Calculated properties

Crystal  Symmetry  Theory  Volume [Å³ per atom]
monoclinic TaNb$_{2}$S$_{6}$H$_{3}$  Cm, no. 8  r2SCAN+D3(BJ)+SOC  15